compound & case & theory & remark & log10 of the forward rate constant in s⁻¹ at 200 °C & log10 of the forward rate constant in s⁻¹ at 300 °C & log10 of the forward rate constant in s⁻¹ at 400 °C & log10 k$_{b}$ (s⁻¹ per site, unit coverages) at 300 °C \\
\hline
the reaction Rh(cyclo[CCHCHCHCH])* → Rh* + cyclo[CCHCHCHCH]* on Rh(211) & - & harmonic transition-state theory on optB88-vdW//rev-vdW-DF2 & the same calculation in rev-vdW-DF2 missed its lab check on barriers & 3.2 & 4.9 & 6.2 & 5.6 \\
reaction NH3* → NH2* + H* on Ru(0001) precovered with 1.9 chd per nm² & 1.59 nm² cell, chd: 1,3-cyclohexadiene & harmonic transition-state theory on rev-vdW-DF2 & this method missed its lab check on clean surfaces' barriers & 3.5 & 5.2 & 6.5 & 1.7 \\
IrCl(ads) → Ir(ads) + Cl(ads) on O-covered Ir(111) (9.7 O atoms/nm²) & 1.03 nm² cell & harmonic transition-state theory on rev-vdW-DF2 & this method missed its lab check on clean surfaces' barriers; the layer rearranges into a higher form than its reference, and a lower one may exist; the barrier may be too high, as the path starts above the reactants' lowest state; the saddle has no imaginary mode on a rigid slab; the search may have missed a lower arrangement of the layer & -10.7 & -6.7 & -3.9 & -1.2 \\
decomposition of surface-bound MoO$_{2}$I to surface-bound MoOI and O on Mo(110) already carrying 6.2 O adatoms per nm² & 1.12 nm² cell & harmonic transition-state theory on r2SCAN+rVV10//rev-vdW-DF2 & the same calculation in rev-vdW-DF2 missed its lab check on clean surfaces' barriers; the layer rearranges into a higher form than its reference, and a lower one may exist & 9.4 & 10.0 & 10.4 & 2.9 \\